Simulation summary

aluminium vanadate (I4$_{1}$/a, no. 88) by DFT (r2SCAN) → formation energy -2.7 eV/atom
Ba$_{2}$ZnBi$_{2}$ (Ibam, no. 72) by a learned potential, Reuss's bound at 300 K, on a structure that the potential relaxed and DFT didn't → Reuss bulk modulus at 300 K by a learned potential 31.9 GPa
LiNbMoO$_{6}$ (R3, no. 146) by DFT (r2SCAN) → volume 12 Å³/atom
IrSiAs (Pmn2$_{1}$, no. 31) by hybrid DFT (HSE06) → calculated least direct gap 0.85 eV, calculated band gap with spin-orbit coupling 0.28 eV